ScSi$_{3}$ (Cmcm, no. 63), neon in an interstitial position
functional: r2SCAN
remark: with the framework broken
binding energy of one added Ne atom: -2.29 eV

Sc$_{3}$Ge$_{4}$ (Cmcm, no. 63), neon in an interstitial position
functional: r2SCAN
binding energy of one added Ne atom: -3.40 eV
volume that one added Ne atom takes up: 17.3 Å³
change of the cell's net moment with one Ne atom added: 0.00 μB

Ag$_{2}$CuSbTe$_{4}$ (I$\bar{4}$2m, no. 121), neon in an interstitial position
functional: r2SCAN+rVV10
binding energy of one added Ne atom: -0.71 eV
volume that one added Ne atom takes up: 9.9 Å³
change of the cell's net moment with one Ne atom added: 0.00 μB

BaGdO2 (R-3m), interstitial Ne
functional: r2SCAN
binding energy of one added Ne atom: -2.69 eV
volume that one added Ne atom takes up: 14.4 Å³
change of the cell's net moment with one Ne atom added: 0.00 μB